First-principles data

compound  space group  case  theory  remark  surface energy γ [J m-2]
ZrPo  P6_3/mmc, no. 194  (10-10) face, 6.5 Å thick layer  BLYP  doubtful: it includes the strain energy of another functional's geometry  -0.11
Mg2YAg  F-43m, no. 216  (110) face, 9.9 Å thick layer  SevenNet-0 (machine-learned potential)  -  0.57
InSbSe3  Pnma, no. 62  (100) face, 10.1 Å thick layer  PBEsol+D3(BJ)  doubtful: it includes the strain energy of another functional's geometry  0.64
Co2Ni  I4_1/amd, no. 141  (001) face, 20.7 Å thick layer  HSE06  doubtful: it includes the strain energy of another functional's geometry  0.96
GaAl2BP4  P3m1, no. 156  (11-20) face, 9.2 Å thick layer  r²SCAN  -  0.61
FeCo3Ni8  P-31m, no. 162  (10-10) face, 11.0 Å thick layer  GGA-PBEsol  -  2.84
KRuTeO6  P312, no. 149  (11-20) face, 10.4 Å thick layer  r²SCAN  not the ground state  0.58
LaScAl2  P4/mmm, no. 123  (110) face, 12.5 Å thick layer  LDA  doubtful: it includes the strain energy of another functional's geometry  1.25
post-perovskite MgGeO3  -  (110) face, 10.8 Å thick layer  HISS+SOC  doubtful: it includes the strain energy of another functional's geometry  1.67
L12 AgCu3  Pm-3m  (111) surface, 4.3 Å film  LDA  doubtful: it includes the strain energy of another functional's geometry  1.53
FeSbSe  P21/c  (010) surface, 9.0 Å film  GGA-PBEsol  -  1.15
CrRh2  I4/mmm, no. 139  (101) face, 12.9 Å thick layer  MS-PBEl  doubtful: it includes the strain energy of another functional's geometry  2.63